First-principles data

Calculations on C4H12Si (Pnma) (at 4 GPa) with HSE06+D3 yield a longest C–neighbour distance in the first coordination sphere of 1.088 Å and a volumetric change of -21.98 %.
Calculations on C<sub>14</sub>H<sub>14</sub>B<sub>2</sub>N<sub>2</sub>O<sub>12</sub>Pt (P-1) (at 1.5 GPa) with r2SCAN+D3(BJ) yield a longest C–neighbour distance in the first coordination sphere of 1.578 Å.